Computed values

* amorphous InGaZnO4 (a-InGaZnO4), O atom (bonded to 1 In, 1 Ga and 1 Zn; 3.89 Å from the defect) at interstitial H (charge -1; as H on metal; nearest metals Zn at 1.6 Å, Zn at 1.8 Å, In at 2.7 Å, In at 2.7 Å and Zn at 3.2 Å): LAK on r2SCAN geometries (remark: such values missed their lab check; a learned potential made the glass; usually not the lowest form at this charge; includes a lasting rearrangement of the glass) nuclear quadrupole coupling constant C_Q of ¹⁷O 3.21 MHz